amorphous SiO2 with 4.1 OH per nm², reaction O-H* + O-SnBr3* → (O)2SnBr2* + HBr (later ligand exchange; following O-H* + SnBr4 → O-SnBr3* + HBr; the grafted Sn is bonded to one O of the surface), 1.45 nm² cell by r2SCAN+rVV10 (remark: one patch of a glass that a learned potential made) → zero-point correction to the activation barrier -0.14 eV, zero-point correction to the reaction energy (to the separated products) -0.15 eV
H-terminated Ge(111) (one H per surface Ge atom), etch step (*Ge)Si(OH)3 + HF(g) → *GeH + SiF(OH)3(g) (HF breaking the last Si-Ge back bond), 1.25 nm² cell by r2SCAN+rVV10 → zero-point correction to the activation barrier (from the adsorbed state) -0.11 eV, zero-point correction to the transition-state energy (relative to the separated reactants) -0.01 eV, zero-point correction to the adsorption energy before reaction 0.11 eV, zero-point correction to the reaction energy (from the separated reactants to the separated products) -0.01 eV
Si(111) with one H on each top Si atom, etch step (*Si)2SiF2 + HF(g) + HF(g) → (*Si)SiF3 + *SiH + HF(g) (HF breaking the Si-Si back bond, with a second HF as the proton's relay; once the site has reacted with 1 HF), 1.15 nm² cell by r2SCAN+rVV10 (remark: the relay never takes the proton) → zero-point correction to the activation barrier (from the adsorbed state) -0.15 eV, zero-point correction to the transition-state energy (relative to the separated reactants) 0.00 eV